Q: What does PET-OMat-S (machine-learned potential) give for HfTi2Mn8Zn in P3m1?
A: The bulk modulus is 172 GPa.

Task: estimate the r²SCAN result for Mg_{Al} in MoSi2-type Au2Al (1 in every 9 substituted).
Answer: density of states within about 0.4 eV of the Fermi level 0.230 states/eV per atom

Task: estimate the r2SCAN+rVV10 result for an atomically thin sheet of zirconium monotelluride in P4/nmm (3-layer-thick film).
Answer: cleavage energy 0.55 J/m²

Q: What does HSE06 give for P_{O} (next to 1 Zn) in Sr2ZnO3 in Immm (1 in every 15 substituted)?
A: The lattice constant a is 3.538 Å, the lattice constant b is 4.103 Å, the lattice constant c is 13.09 Å, the mean distance from the doped site to its nearest neighbour is 2.175 Å and the change in volume per atom is 6.006 %.

Q: What does GGA-PBEsol give for Hg_{Al} in TiAuAl in F-43m (1 in every 8 substituted)?
A: The substitution energy is 1.43 eV.

Task: estimate the GGA-PBEsol result for LiLuS2 in I41/amd.
Answer: energy of formation -1.88 eV per atom

Task: estimate the r²SCAN result for YSc2Hf3Ir6 in Immm.
Answer: density of states within about 0.4 eV of the Fermi level 0.532 states/eV per atom, shear modulus (Hill average) 68.75 GPa, Young's modulus (Hill average) 184.0 GPa, energy of mixing from ScHfIr2 and YHfIr2 in the I4/mmm structure 5.280 meV/atom, Poisson's ratio (Hill average) 0.339 and longitudinal speed of sound in a polycrystal 4.365 km/s

Q: What does HSE12s give for a FeRhNi2(100) slab in I4/mmm (thickness t = 7.1 Å)?
A: The net moment is 1.60 μB per atom.

Q: What does PET-OMAD-S (machine-learned potential) give for Mg15Rh3Cu2Hg in C2/m?
A: The volume is 19.1 Å³ per atom.

Q: What does HSE06 give for ordered K0.5Na0.5C in Pnma?
A: The volume is 19.3 Å³ per atom.

Q: What does GGA-PBEsol give for K5AuI4 in I4/mmm?
A: The mean electron mass is 0.64 electron masses.

Task: estimate the r2SCAN+D3(BJ) result for neutral Vac_{Ta} (site 2 of 2) in Ta2WVS8 in P3m1 (36-atom host supercell).
Answer: density of states within about 0.4 eV of the Fermi level 0.292 states/eV per atom, spin polarisation near the Fermi level -12.67 % and largest spin moment on one atom 1.009 μB

Q: What does HSE06 give for ordered Mg0.5Zn0.5SiP2 in I-4?
A: The volume is 19.9 Å³ per atom.

Q: What does HSE12s give for a SrGaSi(11-20) slab in P-6m2 (thickness t = 10.4 Å)?
A: The work function is 3.72 eV.

Task: estimate the GGA-PBEsol result for Ni substituting for Rh (4-fold site) in Mg2Rh5AlB2 in P4/mbm (10% Ni).
Answer: density of states within about 0.4 eV of the Fermi level 0.286 states/eV per atom

Task: estimate the mBEEF result for neutral Sc_{i} in Sc3ZrO in Pm-3m (35-atom simulation cell, with respect to the elemental phases) (remark: doubtful: it includes the strain energy of another functional's geometry).
Answer: defect formation energy 3.80 eV